Simulation summary

LAK on r2SCAN geometries predicts that an O atom (neighbours Ga at 1.86 Å (which has 4 O), Zn at 2.10 Å (4 O), Zn at 2.19 Å (4 O), In at 2.19 Å (5 O); 2.37 Å from the defect) at an O vacancy (charge 0; the missing O was bonded to 2 In, 1 Ga and 1 Zn; nearest metals In at 1.9 Å, In at 2.2 Å, Ga at 2.4 Å, Zn at 3.0 Å and Zn at 3.4 Å) in non-crystalline In–Ga–Zn oxide with [In]:[Ga]:[Zn] = 2:1:3 (remark: such values missed their lab check; a learned potential made the glass; includes a lasting rearrangement of the glass) has a ¹⁷O C_Q of -1.73 MHz and a quadrupole asymmetry parameter η of 0.64.
DD-r2SCAN predicts that a missing O atom next to a Zr atom occupying a Hf lattice site in monoclinic hafnium dioxide (at the O site with 4 Hf neighbors (average distance 2.20 Å), spin moment 1 μB in the +1 charge state and 0 μB in the 0 charge state, with the +1 charge state in a metastable structure) (remark: the host also self-traps holes; such values missed their lab check) has a PL band width W(0 K) for hole capture by the 0 state of 0.49 eV.
RPBE on rescaled PBEsol geometries predicts that ruthenium monoaluminide(430) (No. 221) (unreconstructed stepped surface with (110) terraces, edge termination ranked second in stability by PBEsol at midpoint chemical potentials, minimum coordination number 8 (on Ru), Al-deficient by 0.5 atoms per period vs. bulk and terraces) (remark: not checked against measurements) has a WF of 4.44 eV.
transition-state theory on r2SCAN+rVV10 predicts that the reaction O-H* + Mo(C6H6)2 → O-Mo(C6H6)(C6H6·H)* at a full inhibitor layer of (dimethylamino)trimethylsilane (bound by SiMe3(NMe2) + H* → SiC3H9* + C2H7N; 2.8 per nm²), less one molecule per cell, on OH-terminated amorphous SiO2 (4.1 OH nm⁻²) (1.45 nm² slab cell, gas phase at 10 Pa) (remark: not checked against measurements; one patch of a glass that a learned potential made; the slab has a lower form; with estimated vibrations) has an Arrhenius activation energy referenced to the adsorbed state at 250 °C of 2.06 eV, a log10 of the pre-exponential factor for the reaction from the adsorbed state in s⁻¹ at 250 °C of 12.0, a base-10 logarithm of the unimolecular rate constant from the adsorbed state in s⁻¹ at 250 °C of -7.9 and a log10 of the reverse rate constant in s⁻¹ at 250 °C of 0.7.
transition-state theory with Eckart tunneling on PBE0-D3(BJ)//ωB97X-D3(BJ) gives the gas-phase addition Ta((CH3)3CN)(N(CH3)2)3 + H2 → TaH((CH3)3CNH)(N(CH3)2)3 (remark: not checked against measurements; may be far slower at low pressure) a log10 of the high-pressure-limit rate constant (cm³ molecule⁻¹ s⁻¹) at 100 °C of -25.5, a log10 of the high-pressure-limit rate constant (cm³ molecule⁻¹ s⁻¹) at 200 °C of -22.8, a log10 of the high-pressure-limit rate constant (cm³ molecule⁻¹ s⁻¹) at 300 °C of -20.9 and a log10 of the high-pressure-limit rate constant (cm³ molecule⁻¹ s⁻¹) at 400 °C of -19.5.
r2SCAN+rVV10//rev-vdW-DF2 gives *Al(CH3)3F → *Al(CH3)3 + *F over Mo(111) (remark: the same calculation in rev-vdW-DF2 missed its lab check; the saddle is mainly another motion than the bond's breaking) a forward barrier Ea,fwd, referenced to the adsorbed reactant of 0.16 eV.
a collision-limit estimate on ωB97M-V//PBE0-D3(BJ) gives the gas-phase reaction Ge(OMe)2 → Ge(OMe) + OMe (remark: not checked against measurements) a common logarithm of an upper bound on the high-pressure-limit rate constant in s⁻¹ at 200 °C of -23.4, a common logarithm of an upper bound on the high-pressure-limit rate constant in s⁻¹ at 300 °C of -16.1 and a common logarithm of an upper bound on the high-pressure-limit rate constant in s⁻¹ at 400 °C of -11.0.
HSE06 predicts that a regular silicon-silicon bond near the interface of SiO2 with (001) silicon (structural model 3) (1.6 Å into the Si from interface 1, at a site bonded to 1 O + 3 Si) (remark: one site in one model; this method missed its lab check) has an isotropic HFCC (29Si) of the atom with the largest spin population, charge state +1 of -271.7 MHz.
transition-state theory on r2SCAN+rVV10 predicts that acetic acid adsorbed on clean C54-TiSi2(001) (1.57 nm² slab cell, gas phase at 10 Pa) (remark: not checked against measurements; includes a rearrangement of the surface; the slab has a lower form) has a log10 of the equilibrium fractional coverage by the intact molecule at 250 °C, ignoring reactions of 0.0.
LDA predicts that wurtzite-structure AlN with 25% of its cation sites occupied by Yb (single-domain, fully relaxed Al36Yb12N48 supercell, one special quasi-random structure) (remark: not checked against measurements) has an elastic modulus C11 of 299 GPa, an elastic modulus C12 of 144 GPa, an elastic modulus C13 of 129 GPa, an elastic modulus C33 of 249 GPa and an elastic modulus C44 of 91 GPa.
r2SCAN+rVV10 predicts that monoclinic (P21/c) HfO2 with Y on 12.5% of the cation sites and compensating vacancies on 3.12% of the O sites, with the dopants clustered on neighbouring sites (fully relaxed Hf28Y4O62 supercell) has a mean Bader net atomic charge on yttrium of 2.23 e, a mean Bader net atomic charge on hafnium of 2.72 e and a mean Bader net atomic charge on oxygen of -1.37 e.
optB88-vdW//rev-vdW-DF2 gives NH2/RhAl(110), Al/Rh-terminated surface (slab area 1.01 × 10⁻¹⁴ cm² per cell) (remark: not checked against measurements; the surface itself rearranges; at best metastable in rev-vdW-DF2) a mean reaction energy per adsorbate for forming the adlayer from NH3(g) and H2(g), at 14.8 nm⁻² of 0.14 eV.
r2SCAN predicts that one N atom replacing one O atom in a-InGaZnO4 (site-averaged) (remark: a learned potential made the glass; not checked against measurements, and a related check on crystals missed; the RPA puts such levels lower in energy) has a (+1/-1) thermodynamic transition level below the conduction band edge of 0.74 eV.
ωB97X-D3(BJ) gives the abstraction AlH(CH3)2(g) + Cl(g) → AlH(CH2)(CH3)(g) + HCl(g) an entropy of activation at 298 K and 1 bar (doublet pathway, from separated reactants) of -118.0 J/(mol K) and a zero-point energy correction to the activation enthalpy from separated reactants (doublet pathway) of -11.1 kJ/mol.
HSE06 (partly with r2SCAN force constants) + T-matrix and Boltzmann transport predicts that a C atom occupying an In lattice site in indium(III) arsenide (charge state +1, free-carrier scattering neglected, defect concentration 1 × 10²⁰ cm⁻³) (remark: the same calculation in r2SCAN missed its lab check on dopants that give free carriers; from a small supercell, whose images affect the defect strongly) has a ⟨τph-def⁻¹⟩ at 0.5 THz (mass difference only) of 0.042 ns⁻¹, a ⟨τph-def⁻¹⟩ at 1 THz (mass difference only) of 0.80 ns⁻¹, a ⟨τph-def⁻¹⟩ at 1.5 THz (mass difference only) of 6.9 ns⁻¹ and a ⟨τph-def⁻¹⟩ at 2 THz (mass difference only) of 43 ns⁻¹.
HSE06 predicts that interstitial Ru in Cu2O (Pn-3m) (remark: the guest may have taken a host atom's site) has a nearest-neighbor Ru-O distance (charge state +1) of 1.97 angstrom and a nearest-neighbor Ru-O distance (charge state 0) of 1.96 angstrom.